{"formula": "MoCl6", "sg": "P-31m", "xc": "TASK", "electron effective mass m* [mₑ]": 1.42}
{"formula": "zinc(II) sulfide", "sg": "P3m1", "xc": "LDA", "electron effective mass m* [mₑ]": 0.16, "expt.": "ZnS (phase not stated): electron mass 0.28 m_e (300 K)"}
{"formula": "KTlBr2", "sg": "R-3m", "xc": "MS2", "electron effective mass m* [mₑ]": 0.46}
{"formula": "Cs2CdS2", "sg": "Ibam", "xc": "r²SCAN", "electron effective mass m* [mₑ]": 0.31}